formula	space group	case	theory	result
Ni7PtCoFe3	Pmmm, no. 47	+1% biaxial strain in (001), no Poisson relaxation	HSE12s	near-Fermi-level density of states (DOS, window half-width ≈ 0.4 eV) 0.237 states/eV per atom; spin polarization near E_F -25.51 %; largest local magnetic moment (spin contribution) 3.549 Bohr magnetons
Ga2Cu2YBa	P-3m1, no. 164	-	GGA-PBEsol	formation energy -0.40 eV atom⁻¹
NbTaPb4O9	P3c1, no. 158	-	GGA-PBEsol	mean atomic volume 16.0 Å³/atom
SO2 (sulfur(IV) oxide)	P21, no. 4	P = 1 GPa	rev-vdW-DF2	calculated lowest direct band-gap energy E_dir 2.735 eV